Task: estimate the PBEsol ΔSCF on r2SCAN+rVV10 geometries result for a surface Hf atom (bonded to 6 O, and to O of the adsorbate; 3.0 Å below the adsorbate-free surface's top heavy atom) beside intact adsorbed SO2 on a-HfO2 with OH coverage of 6.7 nm⁻² (adsorption density 0.84 nm⁻²) (remark: its lab check passed, but had no case like this; one small patch, and a learned potential made the glass; its calibration, in a metal, may not carry over; less sure for a transition metal in a compound).
Answer: Hf 4f7/2 core-level binding energy (CLBE, from the surface's pre-adsorption vacuum level, aligned to one measured peak) 20.56 eV